Calculated properties

Calculations on Al3Zr2C4 (P63/mmc) (treated as non-magnetic) with r²SCAN yield a formation enthalpy of -0.61 eV atom⁻¹.